Simulation summary

| Formula | System | Functional | Remark | Gibbs free energy barrier at 25 °C (largest rise from the reactants or any preceding minimum) [kJ mol⁻¹] |
|---|---|---|---|---|
| aqueous cleavage of the Si-Si bond of SiH(OSiH3)2-SiH3 (a cluster model of silicon's native oxide) by HF with H3O⁺ | direct reaction with 1 molar preassociated etchant, no adduct formed, 3 added explicit waters, not the lowest path identified | LC-ωPBE-D3(BJ)/SMD//B3LYP-D4 | this method missed its lab check | 145.3 |